First-principles data

According to r²SCAN, Au3In3Sr (010) (Pmmn) (SrAuIn termination above In and, on the other side, In termination above Au) has a mean specific surface energy of 0.85 J m-2 and a mean direction-averaged surface stress (tensile positive) of 0.5 N/m.
At the r²SCAN+rVV10 with HSE06 band edges level, Ba on the Y site in Ba2GaTe5Y (Cmc2_1) (at the allowed chemical potentials that minimize its formation energy) (remark: further charges may be stable) shows an energy of formation for net charge +1 with the electron chemical potential at the VBM of 2.03 eV, an energy of formation for net charge 0 with the electron chemical potential at the VBM of 1.48 eV and an energy of formation for net charge -1 with the electron chemical potential at the VBM of 1.61 eV.
According to HSE06, N substituting for O paired with interstitial H in rutile tin(IV) oxide (P4_2/mnm) has a binding energy (positive = bound) for E_F = E_v + E_g/2 of 0.88 eV, a binding energy (positive = bound) for n-type limit, E_F = E_c of 1.94 eV and a binding energy (positive = bound) for neutral pair from neutral constituents of 2.30 eV.
According to HSE06, a native C interstitial paired with interstitial F in 4H-carborundum has a binding energy (positive = bound) for n-type limit, E_F = E_c of 0.12 eV.
According to HSE06 on a learned potential's paths, vacancy-mediated Ba self-diffusion in BaO6Ru2 (P-31m) (ion charge: 2, path: the easiest) has an E_mig of 2.28 eV.
At the r²SCAN level, the (100) surface of BaAg2O2 (I41/amd) (ending in half a plane of Ag over BaAgO2) shows an Ag surface-atom displacement along the outward normal, referenced to the slab center of -0.68 Å.
At the r²SCAN level, N5Ti8 (101) (P-4m2) (Ti2N termination above Ti2N2) shows a work function φ of 2.92 eV.
At the r²SCAN level, 3R-calcium disilicide (0001) (R-3m) (half a plane of Ca termination above Si) shows a Ca surface-atom displacement along the outward normal, referenced to the slab center of -0.20 Å.
At the r²SCAN level, a configurationally random alloy of Zr3.75Ti1.25Ge3 (P6_3/mcm) shows an E_f of -0.81 eV/atom.
According to PBE0, Al substituting for Zr paired with Mg substituting for Zr in monoclinic zirconium(IV) oxide (remark: the host may rearrange around Al_Zr–Mg_Zr(+2); the host may rearrange around Al_Zr(+1); the host may rearrange around Mg_Zr(+1)) has a binding energy (positive = bound) for Al(Zr)^+ + Mg(Zr)^+ → (Al(Zr)-Mg(Zr))^2+ of 0.86 eV.
According to r²SCAN+rVV10 with HSE06 band edges, N substituting for Te in KNaTe (Pnma) has an unpaired-electron count n_unp at a net charge of +2 of 1, an unpaired-electron count n_unp at a net charge of +1 of 0.00, an unpaired-electron count n_unp at a net charge of 0 of 1 and an unpaired-electron count n_unp at a net charge of -1 of 0.00.
At the r²SCAN+rVV10 with HSE06 band edges level, interstitial H in MgZnSe2 (P3m1) shows a (+/−) thermodynamic transition level above the valence band edge of 1.62 eV and a (+/−) thermodynamic transition level below the conduction band edge of 1.15 eV.
According to r²SCAN, the (20-1) surface of SrP3 (C2/m) (ending in Sr over Sr and 6 P, from the bulk band edges) has an electron affinity (EA) of 2.33 eV.
At the r²SCAN with HSE06 band edges level, Sn on the Te site in O8SnTe3 (Ia-3) (remark: further charges may be stable) shows a ZPL (h⁺ capture at q = -1) of 2.49 eV, a structural relaxation energy after a defect of charge -1 captures a hole of 1.10 eV, a mean phonon energy E_ph for capture of a hole by the -1 charge state of 45 meV, a Huang–Rhys factor (lower bound) for hole capture in the -1 charge state of 24.6, a classical barrier height E_b for nonradiative h⁺ capture at q = -1 of 0.44 eV and a peak emission energy E_em for hole capture at charge -1 (if radiative) of 1.39 eV.
At the HSE06 level, Ca substituting for Hf in monoclinic hafnium(IV) oxide (P2_1/c) (remark: the host may rearrange around Ca_Hf(0)) shows a total spin moment for q = 0 of 0 μ_B.
According to r²SCAN, an O-site vacancy paired with an O-site vacancy in bixbyite diindium trioxide (Ia-3) has a lowest energy found relative to the nearest-neighbour configuration for defects 4.13 Å apart in charge state +4 of 0.48 eV, a lowest energy found relative to the nearest-neighbour configuration for defects 4.33 Å apart in charge state +4 of 0.34 eV, a lowest energy found relative to the nearest-neighbour configuration for defects 4.37 Å apart in charge state +4 of 0.23 eV, a lowest energy found relative to the nearest-neighbour configuration for defects 4.5 Å apart in charge state +4 of 0.06 eV, a lowest energy found relative to the nearest-neighbour configuration for defects 4.54 Å apart in charge state +4 of -0.07 eV and a lowest energy found relative to the nearest-neighbour configuration for defects 4.64 Å apart in charge state +4 of -0.23 eV.